First-principles data

The (100) surface of AlSb (space group P42/mnm) (18.7 Å film) was studied in PBEsol, where its surface energy equals 0.40 J m-2. Sc5Ni4Zn (110) (space group P4/mmm, no. 123) (8.9 Å thick layer) was studied in HSE06 (remark: doubtful: it includes the strain energy of another functional's geometry), where its surface energy equals 1.33 J m-2. TiNiGe2 (100) (space group P4/nmm, no. 129) (11.0 Å thick layer) was studied in PET-OMat-S (machine-learned potential), where its surface energy equals 1.54 J m-2. Ni8Sb (001) (space group I4/mmm, no. 139) (7.2 Å thick layer) was studied in r2SCAN+rVV10 (remark: doubtful: it includes the strain energy of another functional's geometry), where its surface energy equals 2.36 J m-2. Sr3Co2O4Cl2 (101) (space group I4/mmm, no. 139) (11.4 Å thick layer) was studied in r2SCAN, where its surface energy equals 0.72 J m-2. Within PBEsol, Ta8Au (110) (space group I4/mmm, no. 139) (20.4 Å thick layer) is found to have a surface energy of 3.02 J m-2. Within r2SCAN, the (11-20) surface of CaPtAs (space group P-6m2) (6.3 Å film) is found to have a surface energy of 1.09 J m-2. Within EAM (force field), the (110) surface of TaPt4 (space group I4/m) (13.3 Å film) is found to have a surface energy of 2.08 J m-2. NbMoN (100) (space group P4/nmm, no. 129) (12.3 Å thick layer) was studied in optB88-vdW (remark: doubtful: it includes the strain energy of another functional's geometry), where its surface energy equals 3.26 J m-2. NbAu4 (110) (space group I4/m, no. 87) (13.5 Å thick layer) was studied in vdW-DF-C09 (remark: doubtful: it includes the strain energy of another functional's geometry), where its surface energy equals 1.84 J m-2. Ba4N2HBr (11-20) (space group R-3m, no. 166) (8.0 Å thick layer) was studied in TM (remark: doubtful: it includes the strain energy of another functional's geometry), where its surface energy equals 0.45 J m-2. Ru2Ni2Cu3 (11-20) (space group R3m, no. 160) (6.4 Å thick layer) was studied in r2SCAN (remark: doubtful), where its surface energy equals 2.23 J m-2. The (100) surface of Li4CuNCl2 (space group Immm) (9.0 Å film) was studied in PET-MAD-S 1.6+D3(BJ) (machine-learned potential), where its surface energy equals 1.06 J m-2. Ca3La2 (11-20) (space group R-3m, no. 166) (5.6 Å thick layer) was studied in PBEsol, where its surface energy equals 0.72 J m-2. Within r2SCAN, Sc2RhGa3 (10-10) (space group P63/mmc, no. 194) (4.5 Å thick layer) is found to have a surface energy of 1.37 J m-2. Within HSE06, Zr4CoPd (110) (space group P4/mcc, no. 124) (9.1 Å thick layer) (remark: doubtful: it includes the strain energy of another functional's geometry) is found to have a surface energy of 1.53 J m-2. Within PBEsol, Y3NiGa3Sn2 (10-10) (space group P-62m, no. 189) (12.4 Å thick layer) is found to have a surface energy of 0.94 J m-2. The (100) surface of Ca3Mg2In3 (space group Immm) (11.7 Å film) was studied in r2SCAN, where its surface energy equals 0.95 J m-2. Within HSE06, Tl2MnSnTe4 (100) (space group I-42m, no. 121) (12.6 Å thick layer) (remark: not the ground state) is found to have a surface energy of 0.13 J m-2. Ti5Sb3 (101) (space group I4/mcm, no. 140) (12.0 Å thick layer) was studied in LDA (remark: doubtful: it includes the strain energy of another functional's geometry), where its surface energy equals 1.23 J m-2. Within HSE06, Y4Ge2N (001) (space group I4/mmm, no. 139) (15.1 Å thick layer) (remark: doubtful: it includes the strain energy of another functional's geometry) is found to have a surface energy of 0.85 J m-2. W4Mo4Cr (010) (space group Fmmm, no. 69) (18.7 Å thick layer) was studied in r2SCAN, where its surface energy equals 3.45 J m-2. Within PBEsol, Ni2AuSn4 (10-11) (space group R-3m, no. 166) (7.2 Å thick layer) is found to have a surface energy of 0.88 J m-2. CaYO2Cl (010) (space group C2/m, no. 12) (5.9 Å thick layer) was studied in r2SCAN, where its surface energy equals 0.86 J m-2. The (100) surface of SrPd2Ge2 (space group I4/mmm) (8.7 Å film) was studied in r2SCAN, where its surface energy equals 0.99 J m-2. Within r2SCAN+rVV10, MgMnAu2 (110) (space group Fm-3m, no. 225) (4.5 Å thick layer) (remark: doubtful: it includes the strain energy of another functional's geometry) is found to have a surface energy of 1.22 J m-2. Within HSE03, FrCdI3 (001) (space group C2/m, no. 12) (18.2 Å thick layer) (remark: doubtful: it includes the strain energy of another functional's geometry) is found to have a surface energy of 0.04 J m-2. BaTa2O6 (010) (space group C2/m, no. 12) (7.8 Å thick layer) was studied in HSE06, where its surface energy equals 0.73 J m-2. Within HSE06, Zr5Ru4Ni (110) (space group P4/mmm, no. 123) (6.8 Å thick layer) (remark: doubtful: it includes the strain energy of another functional's geometry) is found to have a surface energy of 2.20 J m-2. CaMgP (100) (space group I4/mmm, no. 139) (10.2 Å thick layer) was studied in r2SCAN+D4, where its surface energy equals 1.10 J m-2. The (11-20) surface of AuCuSnBi (space group P3m1) (6.5 Å film) was studied in PET-MAD-S 1.6 (machine-learned potential), where its surface energy equals 0.66 J m-2. MoPd5 (010) (space group Cmmm, no. 65) (11.6 Å thick layer) was studied in PBEsol, where its surface energy equals 1.69 J m-2.